DFT results

We ran DFT-PBEsol on cubic TiTaCr4 (F-43m) and found that its theoretical E_g is 0.0 eV.
We ran DFT-PBEsol on cubic K2CdF6 (Fm-3m) (using the Rb2CdF6 cell parameters) (remark: doubtful: a missing or small moment may come from starting with too little spin, or none) and found that its theoretical E_g is 0.0 eV.